wurtzite zinc oxide in P63mc, hexagonal, Sn_Zn center, charge +1, spin 1/2, about C3v symmetry, nucleus: O with 1 Sn at 2.02 Å and 3 Zn at 2.04 Å, 2.02 Å from the atom with the most spin, mean of 4 alike
functional: r2SCAN on HSE06 geometries
remark: probably depends on the cell's size
quadrupolar coupling constant χ of oxygen-17: -2.90 MHz
N↑ − N↓ in the atom's Voronoi cell: 0.060 electrons

gas-phase dissociative electron attachment e⁻ + SiH2(NCMe) → SiH(NCMe) + H⁻, NCMe: acetonitrile
functional: r2SCAN-D4//ωB97X-D3(BJ)
remark: not checked against measurements
thermochemical reaction threshold ΔE(0 K): 2.23 eV

indium gallium zinc oxide in R3m, rhombohedral, H_i center
functional: r2SCAN with HSE06 band edges + a hydrogenic model with r2SCAN's band mass
remark: a lower state may be missing; the host's gap may be too narrow
E(+1/0) - E_VBM: 3.00 eV
E_CBM - E(+1/0): 0.03 eV

two-atom system of uncharged Co and La in free space, lowest-energy state found, zero impact parameter, as a function of c.m. collision energy
functional: scalar-relativistic r2SCAN
remark: not checked against measurements
r_min at 300 eV: 0.851 angstrom
r_min at 1000 eV: 0.628 angstrom
r_min at 3000 eV: 0.4518 angstrom

gaseous SOF4, name: thionyl tetrafluoride
functional: ωB97M-V//ωB97X-D3(BJ)
electron affinity (adiabatic): 2.40 eV

aqueous Si–N bond cleavage by F⁻ at a SiF-NH corner site of the Si4(NH)6 cage model of silicon nitride (other corners H-terminated), microsolvated by 3 extra waters, 1 mol/L etchant, associative route
functional: LC-ωPBE-D3(BJ)/SMD//B3LYP-D4
remark: this method missed its lab check; the change with temperature is unreliable; ωB97M-V's Si-N barriers are far below those from measured etch rates
log₁₀(k_TST/s⁻¹) per bond (80 °C, [etchant] = 1 M): 2.0

MoF2 adsorbed on Mo(110) with an O precoverage of 6.2 nm⁻², periodic surface cell of 1.12 square nanometres
functional: optB88-vdW//rev-vdW-DF2
remark: the same calculation in rev-vdW-DF2 missed its lab check on clean surfaces; the layer rearranges into a higher form than its reference, and a lower one may exist
formation energy w.r.t. Mo(s) + HF(g) + H2(g): -1.14 eV
E_ads − E_ads(clean surface), positive if weaker: 1.04 eV

diamond cubic silicon in Fd-3m, cubic, Va_Si–Sn_Si, lowest-energy configuration for each charge state
functional: r2SCAN
remark: the spin is unsure
E(+1/0) - E_VBM: 0.06 eV
shift per unit pressure of the (+1/0) defect level measured from the valence band edge, E_T − E_V: -5 meV/GPa
pressure dependence of the (+1/0) level depth below E_C, d(E_C − E_T)/dP: -13 meV/GPa

amorphous SiO2 after drying, with 1.4 free OH/nm² and exposed, strained Si centers, Hf atom (in HfI4; bonded to 4 I, and to O of the surface) of reacted HfI4 (inserted into a surface Si-O bond), at a coverage of 0.69/nm²
functional: PBEsol ΔSCF on r2SCAN+rVV10 geometries
remark: its lab check passed, but had no case like this; one small patch, and a learned potential made the glass; the surface is metastable, as it has a lower form; its calibration, in a metal, may not carry over; other products may be lower; less sure for a transition metal in a compound
Hf 4f7/2 binding energy (referenced to the vacuum level of the adsorbate-free surface, calibrated to one measured line): 22.35 eV

anatase TiO2 supercell of 8 formula units with 1 Ti replaced by Sc and 1 Li added interstitially, lowest in energy of the arrangements tried, cell shape and volume relaxed, space group P1, parent anatase cell axes with a ≤ b
functional: PBEsol on r2SCAN+rVV10 geometries
remark: not checked against measurements; functionals give different space groups
site-averaged aa component of the O Born effective charge tensor: -3.14 e
mean oxygen dynamical effective charge along the b axis: -3.10 e
⟨Z*_cc⟩ of O: -2.73 e
site-averaged aa component of the Li Born effective charge tensor: 0.91 e
mean lithium dynamical effective charge along the b axis: 0.87 e
⟨Z*_cc⟩ of Li: 0.95 e

gallium antimonide in F-43m, cubic, Lomer dislocation, Burgers vector 1/2⟨110⟩, line along ⟨110⟩, glide plane (001), core structure: 5/7 ring, dipole array with cores 22 Å apart
functional: dielectric-dependent r2SCAN hybrid on r2SCAN geometries
remark: not checked against measurements; the cell has little or no gap, so it may not be converged; an electronic state is unsure; the crystal between the cell's cores is strongly sheared
dislocation line energy (core + elastic), average of the Ga and Sb cores: 0.861 eV/Å

the gas-phase dissociative electron attachment e⁻ + BMe2(OtBu) → BMe(OtBu) + CH3⁻
functional: B2GP-PLYP-D3(BJ)//ωB97X-D3(BJ)
remark: not checked against measurements
thermochemical reaction threshold ΔE(0 K): 4.19 eV

52.2°-misoriented bicrystal of CsCl-type RuAl with Al replaced by Ru at the asymmetric Σ75 (3 -4 0)/(2 -11 10) interface, 3.0 antisite defects per nm², lowest-energy structure found
functional: PBEsol + Landauer transport
remark: the same calculation in r2SCAN missed its lab check on pure metals' clean boundaries; without spin, though a magnetic state lies lower
resistance-area product: 1.49 fΩ m²
mean reflection coefficient for electrons arriving from the (3 -4 0) grain: 67.0 %
mean reflection coefficient for electrons arriving from the (2 -11 10) grain: 67.1 %
conductance per area from the Landauer formula: 0.4499 ×10¹⁵ S/m²

bare Pt(111), reaction MoCl5 → MoCl4* + Cl* at a full inhibitor layer of acetic acid (bound by AcOH → C2H3O2* + ½ H2; 7.2 per nm²), 1.67 nm² cell
functional: rev-vdW-DF2//r2SCAN+rVV10
remark: not checked against measurements; a surface atom is drawn up, over an unknown barrier; an inhibitor lifts off the surface, over an unknown barrier; an unconfirmed saddle; includes a rearrangement of the surface; the inhibitors move aside, over an unknown barrier
transition-state energy referenced to the reactants at infinite separation: 1.11 eV
ΔE_TS, inhibited minus uninhibited surface, each at its best site: 3.47 eV

periclase (magnesium oxide), Va_O–Va_O, lowest-energy configuration for each charge state
functional: DD-r2SCAN
remark: not checked against measurements
E(+1/0) - E_VBM: 5.28 eV
shift per unit pressure of the (+1/0) defect level measured from the valence band edge, E_T − E_V: -3 meV/GPa
pressure dependence of the (+1/0) level depth below E_C, d(E_C − E_T)/dP: 67 meV/GPa

pristine Ru(0001), dicarbonyl(cyclopentadienyl)(ethyl)ruthenium adsorbed on a full inhibitor layer of aniline (bound by aniline → C6H6N* + ½ H2; 1.9 per nm²), 1.57 nm² supercell, gas pressure 10 Pa
functional: transition-state theory on r2SCAN+rVV10
remark: not checked against measurements; with estimated vibrations
log₁₀ of the equilibrium fractional surface coverage of the undissociated molecule at 250 °C, reactions excluded: 0.0

Cu in Fm-3m, In on Cu's site at the top of the slip by 1/6[11-2] on (111)
functional: PBEsol on r2SCAN geometries
remark: not checked against measurements
segregation energy at the site closest to the fault plane (negative = bound): -0.125 eV

(0001)-oriented α-Al2O3 with a hydroxylated surface, 15.3 bridge-bonded OH per nm², reaction O-AlCl2* + H2O → O-AlCl(OH)* + HCl (co-reactant's ligand exchange; following O-H* + AlCl3 → O-AlCl2* + HCl; the grafted Al is bonded to one O and two OH of the surface), 1.37 nm² simulation cell
functional: r2SCAN+rVV10
zero-point energy correction to the adsorption energy before reaction: 0.13 eV
change in zero-point energy from the separated reactants to the separated products: -0.04 eV

CoCl2(10-14), reaction Co* + CH3CN(g) → Co(CH3CN)* at a top Co atom (originally bonded to 5 Cl), 1.49 nm² cell
functional: RPBE//r2SCAN+rVV10
remark: not checked against measurements
ligand uptake energy (negative = exothermic): -0.27 eV

free-standing ZrO2 slab (parent phase: monoclinic P21/c, orientation: (001), cation layers: 2), O → 2 F substitution, 2 per 27 Å² on each side
functional: LDA on r2SCAN+rVV10 geometries
remark: not checked against measurements
surface energy (mean of both faces, relative to the crystal and free HF and H2O at 0 K): -1.05 J/m²
energy with respect to the bulk monoclinic (P21/c) phase and isolated HF and H2O molecules at 0 K: -880.8 meV per cation
E_sub per substitution of 2 F for one O on the pristine slab, using HF and producing H2O (negative when energetically favoured): -2.548 eV
abs. face-to-face vacuum-level offset: 0.00 eV

two-atom system of uncharged C and Cr in free space, lowest state found, referenced to the free atoms
functional: scalar-relativistic r2SCAN
remark: not checked against measurements
interatomic potential at 0.35 Å: 870.6 eV
interatomic potential at 0.4 Å: 626.5 eV
interatomic potential at 0.45 Å: 462.4 eV
interatomic potential at 0.5 Å: 343.3 eV
interatomic potential at 0.6 Å: 186.4 eV
interatomic potential at 0.7 Å: 101.4 eV

Ir(111)-(2×2)-O (θ = 1/4, fcc sites), O atom (bonded to H, and to Ir of the surface) of intact adsorbed OH, at a coverage of 0.98/nm²
functional: RPBE ΔSCF on r2SCAN+rVV10 geometries
O 1s core-level binding energy (CLBE, Fermi-level reference, aligned to one measured peak): 529.58 eV

the reaction CH2NH2* → CH2* + NH2* on Ni(111)
functional: rev-vdW-DF2
d(C–N) at the transition state for the bond being cleaved: 1.97 angstrom
ν_imag of the transition state (magnitude, slab frozen): 465 cm-1
q_ads(TS), net Bader charge: -0.40 e
ZPE correction to E_a,fwd: -0.15 eV

β-Si3N4(0001) bearing 6.0 NH2 groups and 6.0 NH groups per nm², reaction N-H* + GaEt3 → N-GaEt2* + C2H6 (first ligand exchange), 1.50 nm² simulation cell
functional: r2SCAN+rVV10
q_B(reacting N, TS): -1.74 e
q_B(reacting H, TS): 0.36 e
q_B(reacting Ga, TS): 1.40 e
q_B(reacting C, TS): -0.38 e